## loss of one Cl atom from adsorbed RhCl(PF3)2 to the Rh(111) surface, leaving Rh(PF3)2* and Cl*, at a CH3 precoverage of 6.4 per nm², 1.57 nm² cell
harmonic transition-state theory on optB88-vdW//rev-vdW-DF2 results
remark: the same calculation in rev-vdW-DF2 missed its lab check on clean surfaces' barriers; the saddle has no imaginary mode on a rigid slab; any barrier to entering the layer is left out; may be too fast, as any rise to the separated fragments isn't counted
common logarithm of the reaction probability per surface collision from the gas phase at 300 °C, layer blocking not included: 0.0

## Al(CH3)I2* → Al(CH3)I* + I* on Mo(110)
harmonic transition-state theory on RPBE//rev-vdW-DF2 results
common logarithm of the reaction probability per molecule striking the surface from the gas at 300 °C: 0.0

## reaction HI* → H* + I* on Si-terminated tetragonal MoSi2(112) precovered with 6.5 I per nm², 1.24 nm² cell
harmonic transition-state theory on rev-vdW-DF2 results
remark: this method missed its lab check on clean surfaces' barriers; the layer has a lower arrangement that the search missed; the surface itself rearranges
common logarithm of the reaction probability per surface collision from the gas phase at 300 °C, layer blocking not included: -2.2

## reaction Ru(cymene)(tmm)* → Ru(cyclo[C(CH(CH3)2)CHCHC(CH2)CHCH])(tmm)* + H* on Ru(0001) precovered with 1.9 tmm per nm², 1.59 nm² cell, cymene: p-cymene, tmm: trimethylenemethane
harmonic transition-state theory on r²SCAN+rVV10//rev-vdW-DF2 results
remark: the same calculation in rev-vdW-DF2 missed its lab check on clean surfaces' barriers; the barrier may be too high, as the path starts above the reactants' lowest state; any barrier to entering the layer is left out; may be too fast, as any rise to the separated fragments isn't counted
common logarithm of the reaction probability per surface collision from the gas phase at 300 °C, layer blocking not included: 0.0

## dissociation of adsorbed Ni(CO)4 into adsorbed Ni(CO)3 and CO on mixed Ni/Si-terminated NiSi(111) precovered with 7.8 nickel atoms per nm², 1.16 nm² cell
harmonic transition-state theory on optB88-vdW//rev-vdW-DF2 results
remark: the same calculation in rev-vdW-DF2 missed its lab check on clean surfaces' barriers; the saddle is mainly another motion than the bond's breaking; may be too fast, as any rise to the separated fragments isn't counted
common logarithm of the reaction probability per molecule striking the surface from the gas at 300 °C: 0.0

## the reaction CoH(PF3)4* → CoH(PF3)3* + PF3* on Si-terminated CoSi2(111) precovered with 4.0 CH3 per nm², 1.49 nm² cell
harmonic transition-state theory on RPBE//rev-vdW-DF2 results
remark: the barrier may be too high, as the path starts above the reactants' lowest state; the layer rearranges into a higher form than its reference, and a lower one may exist; may be too fast, as any rise to the separated fragments isn't counted
common logarithm of the reaction probability per surface collision from the gas phase at 300 °C, layer blocking not included: -29.4

## reaction AlH3(N(CH3)3)* → AlH3* + N(CH3)3* on Al/Sc-terminated Al3Sc(111) precovered with 2.5 (MeCp) per nm², 2.03 nm² cell
harmonic transition-state theory on RPBE//rev-vdW-DF2 results
remark: the surface itself rearranges; the layer rearranges into a higher form than its reference, and a lower one may exist; may include a further rebuilding of the surface; may be too fast, as any rise to the separated fragments isn't counted
common logarithm of the reaction probability per surface collision from the gas phase at 300 °C, layer blocking not included: -12.6

## the reaction SiClF3* → SiF3* + Cl* on Si-terminated tetragonal WSi2(112) precovered with 9.6 F per nm², 1.24 nm² cell
harmonic transition-state theory on optB88-vdW//rev-vdW-DF2 results
remark: the same calculation in rev-vdW-DF2 missed its lab check on clean surfaces' barriers; the barrier may be too high, as the path starts above the reactants' lowest state; the surface itself rearranges; the layer rearranges into a higher form than its reference, and a lower one may exist; may include a further rebuilding of the surface
common logarithm of the reaction probability per surface collision from the gas phase at 300 °C, layer blocking not included: -18.8

## reaction Ir(EtCp)(chd)* → Ir(cyclo[C(CHCH3)CHCHCHCH])(chd)* + H* on Ir(211) precovered with 7.7 CO per nm², 1.82 nm² cell, chd: 1,3-cyclohexadiene
harmonic transition-state theory on r²SCAN+rVV10//rev-vdW-DF2 results
remark: the same calculation in rev-vdW-DF2 missed its lab check on clean surfaces' barriers; the barrier may be far too high, as the path may not begin at the reactant's lowest pose; may be too fast, as any rise to the separated fragments isn't counted
common logarithm of the reaction probability per surface collision from the gas phase at 300 °C, layer blocking not included: 0.0

## the reaction SiHCl3* → SiCl3* + H* on Ru/Si-terminated CsCl-type RuSi(110) precovered with 2.1 tmm per nm², 0.97 nm² cell, tmm: trimethylenemethane
harmonic transition-state theory on rev-vdW-DF2 results
remark: this method missed its lab check on clean surfaces' barriers; a lower path may have been missed; any barrier to entering the layer is left out; may be too fast, as any rise to the separated fragments isn't counted
common logarithm of the reaction probability per surface collision from the gas phase at 300 °C, layer blocking not included: -0.9

## dissociation of adsorbed Mo(PF3)6 into adsorbed Mo(PF3)5 and PF3 on the Si-terminated Mo3Si(110) surface
harmonic transition-state theory on RPBE//rev-vdW-DF2 results
common logarithm of the reaction probability per molecule striking the surface from the gas at 300 °C: -21.3

## CO* → C* + O* over Si-terminated TaSi2(10-12) bearing 15.7 Si adatoms/nm², 1.53 nm² cell
harmonic transition-state theory on optB88-vdW//rev-vdW-DF2 results
remark: the same calculation in rev-vdW-DF2 missed its lab check on clean surfaces' barriers; the layer has a lower arrangement that the search missed; the saddle has no imaginary mode on a rigid slab; the surface itself rearranges; the layer is metastable
common logarithm of the reaction probability per molecule striking the surface from the gas at 300 °C: -1.1

## reaction Ni(acac)2* → Ni(CH3C(O)CC(CH3)O)(acac)* + H* on Al/Ni-terminated NiAl(110) precovered with 1.8 CH3CH(CH2)CH3 per nm², 1.64 nm² cell, acac: acetylacetonate
harmonic transition-state theory on r²SCAN+rVV10//rev-vdW-DF2 results
remark: the same calculation in rev-vdW-DF2 missed its lab check on clean surfaces' barriers; any barrier to entering the layer is left out; may be too fast, as any rise to the separated fragments isn't counted
common logarithm of the reaction probability per surface collision from the gas phase at 300 °C, layer blocking not included: -4.6

## HCl* → Cl* + H* step on Si-terminated PtSi(011) (axis convention b < a < c) carrying a preadsorbed fluorine density of 10.1 per nm², 1.58 nm² cell
harmonic transition-state theory on RPBE//rev-vdW-DF2 results
remark: the layer has a lower arrangement that the search missed; the barrier may be far too high, as the path may not begin at the reactant's lowest pose; the surface itself rearranges; counts from the reactant's rearranged layer; the top may be too high, as its layer is in a higher form than the reactant's; may include a further rebuilding of the surface; the saddle is mainly another motion than the bond's breaking
common logarithm of the reaction probability per surface collision from the gas phase at 300 °C, layer blocking not included: -11.7

## the reaction Si3H8* → SiH3SiHSiH3* + H* on Si-terminated C54-TiSi2(111) precovered with 15.4 F per nm², 1.36 nm² cell
harmonic transition-state theory on rev-vdW-DF2 results
remark: this method missed its lab check on clean surfaces' barriers; the layer has a lower arrangement that the search missed; the surface itself rearranges; counts from the reactant's rearranged layer; the top may be too high, as its layer is in a higher form than the reactant's; may include a further rebuilding of the surface
common logarithm of the reaction probability per surface collision from the gas phase at 300 °C, layer blocking not included: -23.3

## reaction Ru(dmbd)(CO)3* → Ru(CH3C(CH2)C(CH2)CH2)(CO)3* + H* on Al-terminated RuAl(100) precovered with 1.2 dmbd per nm², 1.61 nm² cell, dmbd: 2,3-dimethylbutadiene
harmonic transition-state theory on r²SCAN+rVV10//rev-vdW-DF2 results
remark: the same calculation in rev-vdW-DF2 missed its lab check on clean surfaces' barriers; the barrier may be far too high, as the path may not begin at the reactant's lowest pose; any barrier to entering the layer is left out; may be too fast, as any rise to the separated fragments isn't counted
common logarithm of the reaction probability per surface collision from the gas phase at 300 °C, layer blocking not included: -8.3